formula & space group & theory & remark & magnetic moment per atom [Bohr magnetons per atom] & expt. \\
\hline
monoclinic Pt$_3$BrCl$_5$ & P2$_1$ & r²SCAN+rVV10 & - & 0.00 & - \\
orthorhombic ScNbNi$_2$Si$_2$ & Pmn2$_1$ & DFT (r2SCAN) & - & 0.00 & - \\
trigonal Na$_2$TiO$_2$ & P$\bar{3}$m1 & DFT (r2SCAN) & the magnetic order is undecided & 0.21 & - \\
orthorhombic PbFe$_2$F$_6$ & Fddd & PBE+U & - & 0.00 & - \\
monoclinic ZnCr$_2$F$_6$ & P2$_1$/c & DFT (r2SCAN) & - & 0.00 & - \\
cubic CsK$_2$Bi & Fm$\bar{3}$m & DFT (PBE) & - & 0.00 & - \\
KFeNiP2 & P4/nmm & DFT (r2SCAN) & - & 0.00 & - \\
tetragonal ThNiSi & I4$_1$md & DFT (r2SCAN) & - & 0.00 & - \\
monoclinic ferric oxide (Fe$_2$O$_3$) & C2 & r²SCAN+U & - & 0.50 & Fe2O3 (γ, defect spinel, Fd-3m): saturation moment per atom 0.5 μB \\
MgMnCoNi & F-43m & DFT (r2SCAN) & - & 1.18 & - \\
UTa5Si3 & Fmmm & DFT (PBE) & - & 0.21 & - \\
CoOsAs4 & P2/m & DFT (r2SCAN) & - & 0.00 & - \\
monoclinic NdHo$_3$S$_6$ & P2$_1$/m & DFT (r2SCAN) & 4f moments left out & 0.00 & - \\
cubic Zr$_3$Zn & Pm$\bar{3}$m & DFT (PBE) & - & 0.00 & - \\
triclinic Li$_3$Co$_2$O$_5$ & P$\bar{1}$ & r²SCAN+U & - & 0.00 & - \\
orthorhombic Co(OH)$_3$ & P2$_1$2$_1$2$_1$ & r²SCAN+U+rVV10 & - & 0.00 & - \\
monoclinic LaY$_2$Co$_2$ & C2/m & DFT (PBEsol) & - & 0.00 & - \\
triclinic Be$_3$P$_4$O$_{13}$ & P1 & DFT (r2SCAN) & - & 0.00 & - \\
rhombohedral CrVO$_2$ & R$\bar{3}$m & DFT (r2SCAN) & - & 0.00 & - \\
tetragonal NbMnAs & P4/nmm & DFT (r2SCAN) & - & 0.73 & - \\
orthorhombic Ba$_4$CaCu$_2$O$_6$(CO$_3$) & Amm2 & DFT (r2SCAN) & - & 0.00 & - \\
NaCuHf2Se5 & Cmcm & DFT (PBE) & - & 0.00 & - \\
HgF2 & Cmce & DFT (r2SCAN) & - & 0.00 & - \\
orthorhombic FeCrO$_4$Br & Imm2 & r²SCAN+U+rVV10 & - & 0.00 & - \\
MoPtAl6 & P4/nmm & DFT (r2SCAN) & - & 0.00 & - \\
hexagonal RbFeSiO$_4$ & P6$_3$ & r²SCAN+U & - & 0.00 & - \\
orthorhombic Rb$_2$MgO$_2$ & Ibam & r²SCAN+rVV10 & - & 0.00 & - \\
triclinic LiCd$_{13}$Ti$_6$Cl$_{38}$ & P1 & r²SCAN+U+rVV10 & the magnetic order is undecided & 0.07 & - \\
monoclinic K$_2$MnPdF$_6$ & P2$_1$/c & r²SCAN+U & - & 0.30 & - \\
TlNdTe2 & R-3m & r²SCAN+rVV10 & 4f moments left out & 0.00 & - \\
orthorhombic LiRe$_2$N$_4$ & Pnnm & DFT (r2SCAN) & - & 0.00 & - \\
tetragonal BaNbO$_2$N & P4mm & r²SCAN+rVV10 & - & 0.00 & - \\